{"compound": "initially bare α-quartz SiO2(0001), closed by siloxane bridges, after adsorbing 7.0 HCl per nm²", "system": "1.44 nm² cell", "method": "HSE06//r2SCAN+rVV10", "remark": "a rebuilt layer, which a real surface needn't reach", "ΔE_vac vs. the unmodified surface (referenced to the potential deep in the slab) [eV]": -0.58}
{"compound": "NH2/NH-terminated β-Si3N4(0001) (6.0 NH2 nm⁻², 6.0 NH nm⁻²)", "system": "band of the Si-N stretch of NH2 bonded to Si (mixed with the motion of the slab's own bonds; 2 modes per cell) at the reacting site before the step N-H* + Hf(MeCp)2Me(OMe) → N-Hf(MeCp)2(OMe)* + CH4, 1.5 nm² supercell", "method": "rev-vdW-DF2", "mean bond distance of the stretching bonds [Å]": 1.741}
{"compound": "the (411) twin boundary in rutile TiO2", "method": "r2SCAN", "remark": "not checked against measurements; may depend on the cell's size; a lower structure may exist; the boundary is a wide layer", "work of decohesion to relaxed, pristine free surfaces [J m-2]": 1.09}
{"compound": "theta-Al2O3 (100) slab model (space group C2/m, 6 cation layers, no substrate)", "system": "2 H2O adsorbed per side per 33 Å², (2×1) surface unit cell, indices of the 11.8 × 2.9 × 5.6 Å bulk cell", "method": "r2SCAN+rVV10", "remark": "the same calculation in HSE06 missed its lab check; sensitive to the arrangement of H; the k-mesh can miss a band edge", "ionisation energy I from bulk E_v (mean of top and bottom faces) [eV]": 6.03}
{"compound": "amorphous Ga-Zn-O with Ga:Zn = 2:1", "system": "Zn atom (with a share of the trapped electrons; neighbours O at 1.93, 2.02 and 2.13 Å; nearest metal Ga at 2.35 Å; 3.72 Å from the defect) at interstitial H (charge -1; as a hydroxyl; nearest metals Ga at 2.4 Å, Zn at 2.4 Å, Ga at 2.7 Å, Ga at 2.9 Å and Ga at 2.9 Å)", "method": "LAK on r2SCAN geometries", "remark": "such values missed their lab check; a learned potential made the glass; metals trap two of the electrons, and in HSE06 such forms are almost never as stable as charge +1; includes a lasting rearrangement of the glass", "⁶⁷Zn quadrupole coupling C_Q (eQV_zz/h) [MHz]": -21.4, "quadrupolar asymmetry": 0.65}
{"compound": "3C-SiC", "space_group": "F-43m", "system": "Cd on Si's site", "method": "DD-RSH-CAM", "zero-phonon energy for electron capture at a centre of charge 0 [eV]": 1.23, "E_rel (e⁻ capture at q = 0) [eV]": 0.28, "average phonon energy ⟨ħω⟩ for electron trapping at a defect of charge 0 [meV]": 70, "lower bound to the Huang-Rhys S factor for electron capture at a centre in charge state 0": 4.0, "classical NMP barrier (e⁻ capture, initial charge state 0) [eV]": 0.81, "luminescence band maximum for radiative capture of an electron by the defect with charge 0 [eV]": 0.95}
{"compound": "an O vacancy near the interface of orthorhombic Hf0.5Zr0.5O2(100) on amorphous SiO2", "system": "4.5 Å into the orthorhombic Hf0.5Zr0.5O2 from interface 2, at a site bonded to 1 Hf + 2 Zr", "method": "r2SCAN", "remark": "one site in one model; the same calculation in HSE06 missed its lab check", "effective correlation energy U_eff at charge state +1 [eV]": 0.55, "effective correlation energy U_eff at charge state 0 [eV]": 0.97, "effective correlation energy U_eff at charge state -1 [eV]": 0.06}
{"compound": "clean Si(001)-2×1", "system": "reaction Si3H8(g) → Si2H5* + SiH3* (dissociative adsorption; the two halves go to facing atoms of two dimer rows) at whichever two nearby dimer atoms give the lowest path (bare Si and bare Si), 2.36 nm² cell", "method": "transition-state theory on HSE06-D3(BJ)//r2SCAN+rVV10", "remark": "r2SCAN+rVV10 missed its lab check on barriers; a lower path may exist; a state with two lone dangling bonds may have a lower, spin-polarized form; its electronic state is in doubt", "lg(k/s⁻¹), adsorbed state → TS, at 800 °C": 7.0, "lg(k/s⁻¹), adsorbed state → TS, at 1000 °C": 8.0}
{"compound": "splitting of chemisorbed COH into adsorbed CO and a hydrogen adatom on Al-terminated θ-CuAl2(001)", "method": "RPBE//rev-vdW-DF2", "remark": "not checked against measurements", "reaction energy E_rxn, non-interacting separate adsorbates [eV]": 0.04}
{"compound": "cation-codoped polar orthorhombic HfO2 containing Ga (12.5% of cation sites) and Nb (12.5% of cation sites)", "system": "mechanically free, single Hf24Ga4Nb4O64 SQS, monodomain, long axis as 1, polarization as 3, sign of P taken from the fluorite reference", "method": "PBEsol", "remark": "not checked against measurements; functionals disagree widely", "piezoelectric coefficient e33 [C m⁻²]": -1.75}
{"compound": "wurtzite gallium nitride", "system": "Ga-site B next to a vacant Ga site, net magnetization 3 μB (q = 0), 2 μB (q = -1), metastable geometry for q = -1", "method": "DD-r2SCAN", "remark": "the spin is unsure", "(0/−) level relative to the valence band maximum [eV]": 1.74, "(0/−) level's depth below the conduction band minimum [eV]": 1.95}
{"compound": "Ir-Al compound IrAl", "space_group": "Pm-3m, cubic", "system": "O in an interstitial position, energetically preferred site, O with 2 Al and 2 Ir neighbors", "method": "r2SCAN", "remark": "the real crystal is probably full of vacancies, unlike this ideal one", "ħω_min of the three O normal modes (frozen host) [meV]": 54, "O LVM energy (middle of 3 modes, fixed host) [meV]": 72, "highest of the three localised-mode energies of oxygen (frozen host) [meV]": 87}